First-principles data

Au3Mn [Pm-3m] | GGA-PBEsol | phonon-limited resistivity at 300 K along the best direction: 17.08 μΩ cm | size of the mean spin polarisation of a current that phonons alone scatter: 0.00 % | largest spin polarisation along any direction of a current that phonons alone scatter: 0.00 %
spinel Rh2CoO4, (100) surface plane | r2SCAN meta-GGA | adsorption energy of whole H2O in r2SCAN: -1.42 eV
ZnSrOTe [P6_3mc], carriers: holes | full matrix elements in PBEsol, on HSE06's bands | hole mobility from full matrix elements: 57 cm²/(V s)
Y5Bi2O6F9 [Aem2] | HSE06 hybrid DFT | free path beyond which half of the heat is carried at 300 K by the Boltzmann equation in HSE06: 1.2 nm | mean lattice thermal conductivity with one isotope of each element at 300 K by the Boltzmann equation in HSE06: 1.30 W/(m K) | share of the heat-carrying phonons' scattering that is by four-phonon collisions at 300 K by the Boltzmann equation in HSE06: 14.0 %
Ga4Ge3O12 [C2/m], (201) surface plane | r2SCAN meta-GGA | surface energy: 1.1 J/m2
ZnGa2GeAs4 [I-42m], carriers: electrons | a model fitted to full electron-phonon transport (PBEsol, on bands fitted to HSE06's) | best power factor with electrons, as a mean over directions, by a model fitted to full matrix elements: 35 μW/(cm K²)
Sn3RhCo3Ge3Te6 [R-3] | AMSET without the carriers' screening of phonons (r2SCAN's bands fitted to HSE06's, with spin-orbit coupling) | mobility of electrons at 300 K by AMSET: 39 cm²/(V s) | peak power factor with electrons at 300 K by AMSET: 29.8 μW/(cm K²) | Seebeck coefficient with 10¹⁹ electrons per cm³ at 300 K by AMSET: -438 μV/K | peak figure of merit with electrons at 300 K for an assumed lattice: 0.60 | mobility of electrons at 300 K by AMSET along the second-best axis: 39 cm²/(V s) | rate at which polar phonons scatter electrons in the pure crystal at 300 K: 29.8 per ps
Sc3SnN [Pm-3m], (310) surface | GGA-PBEsol | surface energy: 1.6 J/m2
2H-WTe2 [P6_3/mmc], temperature: 600, bands: hse06, doping: 19 | r2SCAN's bands fitted to HSE06's (with spin-orbit coupling) | band gap of the bands used, in HSE06 with spin-orbit coupling, negative for an overlap: 0.99 eV
GaBa2LiP2H2 [P-4m2] | r2SCAN meta-GGA | calculated least direct gap: 1.17 eV
Ta2CaLiO4F [P-6c2] | r2SCAN meta-GGA | calculated band gap: 2.0 eV
gamma-MoBi2O6 | r2SCAN with independent particles and HSE06's gap | Abbe number: 18.1 | spread of the onset of absorption between polarisations: 0.29 eV | electronic permittivity by independent particles: 5.72 | limiting solar efficiency of a film 500 nm thick: 1.4 % | absorption coefficient at 589 nm: 0.00 per μm
chalcopyrite CdSiAs2, (102) surface plane | r2SCAN meta-GGA | surface energy: 0.7 J/m2
MoW3Te2Se6 [R3m] | r2SCAN+rVV10 | magnetic moment: 0.0 μB/atom
TaCrO4 [P2/m] | r2SCAN+U (remark: the magnetic order is undecided) | largest atomic moment: 2.47 μB | magnetisation: 0.00 T | lead of parallel spins over the best other order: -3 meV per magnetic atom
Zn2VN3 [Imm2], temperature: 300 | r2SCAN meta-GGA | lattice thermal conductivity in its best direction at 300 K by the Boltzmann equation in r2SCAN: 43.13 W/(m K) | mean lattice thermal conductivity with one isotope of each element at 300 K by the Boltzmann equation in r2SCAN: 38.74 W/(m K) | share of the heat-carrying phonons' scattering that is by four-phonon collisions at 300 K by the Boltzmann equation in r2SCAN: 6.6 % | free path beyond which half of the heat is carried at 300 K by the Boltzmann equation in r2SCAN: 240.7 nm | lattice thermal conductivity along a at 300 K by the Boltzmann equation in r2SCAN: 43.13 W/(m K) | lattice thermal conductivity along b at 300 K by the Boltzmann equation in r2SCAN: 33.54 W/(m K)